Simulation summary

Task: estimate the r2SCAN meta-GGA result for RhLiSi₂O₆ [C2/c, no. 15].
Answer: energy of formation -2.4 eV/atom

Q: What does r2SCAN meta-GGA give for CoSmGe₂ [Cmcm, no. 63] (remark: 4f moments left out; the magnetic order is undecided)?
A: The net moment is 0.2 μB/atom.

Task: estimate the r2SCAN meta-GGA result for TiScN₂ [P4/nmm, no. 129].
Answer: density 4.83 g/cm³, energy above competing phases 30 meV/atom, cohesive energy 6.61 eV/atom and states at Fermi level 0.30 per eV per atom

Q: What does r2SCAN meta-GGA give for the (001) surface plane of Mn₄Y₃CaSrNaK₂O₁₆ [P-1, no. 2]?
A: The ionization energy is 3.5 eV.

Q: What does r2SCAN meta-GGA give for Ba2Mg14Pt8Cu21 [P-3m1]?
A: The net moment is 0.0 μB/atom.

Task: estimate the DD-r2SCANH with spin-orbit coupling result for CuPN2 [I-42d].
Answer: calculated band gap 3.6 eV

Task: estimate the r2SCAN meta-GGA result for the (210) surface of ZrCoSi [Pnma].
Answer: surface energy 2.2 J/m2

Q: What does HSE06 hybrid DFT give for AgYTe₂ [P3m1, no. 156]?
A: The calculated band gap is 1.7 eV.

Task: estimate the r2SCAN meta-GGA result for W₂TiO₆ [Pbcn, no. 60].
Answer: net moment 0.0 μB/atom

Q: What does r2SCAN meta-GGA give for the (010) surface plane of SnHf₃O₈ [Pmmm, no. 47]?
A: The surface energy is 1.3 J/m2.

Q: What does r2SCAN meta-GGA give for In₁₆Cu₅Co₃ [P4/mmm, no. 123]?
A: The volume is 20 Å³/atom.

Q: What does r2SCAN meta-GGA give for the (10-17) surface plane of ThRbS₂ [R-3m, no. 166]?
A: The surface energy is 0.5 J/m2.

Q: What does r2SCAN meta-GGA give for Mn₆LiSi₆ [P6/mmm, no. 191] (elements: metals)?
A: The energy of the cheapest swap of two unlike atoms is 0.98 eV.

Q: What does r2SCAN meta-GGA give for LaPt2B2C [I4/mmm]?
A: The density is 11.53 g/cm³, the energy above competing phases is 22 meV/atom, the cohesive energy is 6.59 eV/atom and the states at Fermi level is 0.34 per eV per atom.

Task: estimate the r2SCAN meta-GGA result for the (20-1) surface plane of Ba₂₄NaN₈F₂₃ [Cm, no. 8] (remark: may be polar).
Answer: surface energy 0.2 J/m2

Q: What does r2SCAN+rVV10 give for V₅CrBeB₇As₂O₃₂ [P2, no. 3]?
A: The density is 2.90 g/cm³, the energy above competing phases is 39 meV/atom and the cohesive energy is 5.87 eV/atom.

Q: What does r2SCAN+rVV10 give for Sn₃CaNaGeAs₄ [Pm, no. 6]?
A: The density is 5.35 g/cm³, the energy above competing phases is 25 meV/atom, the cohesive energy is 3.46 eV/atom and the states at Fermi level is 0.11 per eV per atom.

Task: estimate the r2SCAN meta-GGA result for Al₁₀Mg₃Gd₁₂Si₆O₄₈ [R-3, no. 148].
Answer: bulk modulus 165 GPa

Q: What does r2SCAN+U give for perovskite calcium titanium trioxide [Pnma, no. 62]?
A: The net moment is 0.0 μB/atom.

Task: estimate the r2SCAN meta-GGA result for HfZrTiSi4SbSe [Amm2].
Answer: energy of formation -0.8 eV/atom

Q: What does HSE06 hybrid DFT give for Cu15TaNb4S20 [R3m]?
A: The calculated band gap is 2.7 eV.

Task: estimate the r2SCAN meta-GGA result for L21 MnPd₂Ge.
Answer: volume 15 Å³/atom

Task: estimate the r2SCAN meta-GGA result for Zn₄Sr [I4/mmm, no. 139].
Answer: shear modulus 24 GPa and Young's modulus 63 GPa

Task: estimate the r2SCAN+rVV10 result for In₃Se₄S [Cm, no. 8].
Answer: shear modulus 12 GPa and Young's modulus 33 GPa

Q: What does r2SCAN+rVV10 give for InKGe₄Se₁₀ [I-4, no. 82]?
A: The density is 3.57 g/cm³, the energy above competing phases is 40 meV/atom and the cohesive energy is 3.38 eV/atom.

Q: What does r2SCAN meta-GGA give for ZnKCsPH [Cmc2₁, no. 36]?
A: The calculated least direct gap is 1.24 eV.

Q: What does r2SCAN+rVV10 give for BiPb₂Te₄ [C2/m, no. 12]?
A: The energy of formation is -0.3 eV/atom.

Task: estimate the r2SCAN+rVV10 result for NaLiCd2Al2F12 [P321].
Answer: calculated band gap 5.8 eV

Task: estimate the r2SCAN meta-GGA result for a neutral Zn vacancy in ZnGeP2 [P-42c].
Answer: change of the net moment by a vacancy 0.00 μB

Q: What does r2SCAN+rVV10 give for MoTl₆KP₈O₁₆F₁₆ [C2/m, no. 12] (remark: the magnetic order is undecided)?
A: The largest atomic moment is 3.25 μB, the magnetisation is 0.08 T and the lead of parallel spins over the best other order is 0.0 meV per magnetic atom.

Q: What does r2SCAN+rVV10 give for Sn₄Sr₂Ba₃O₁₃ [Cmcm, no. 63]?
A: The net moment is 0.0 μB/atom.

Task: estimate the r2SCAN meta-GGA result for Pt₂Zr₃N₂ [P6₃/mmc, no. 194].
Answer: density 10.89 g/cm³, energy above competing phases 279 meV/atom, cohesive energy 6.76 eV/atom and states at Fermi level 0.08 per eV per atom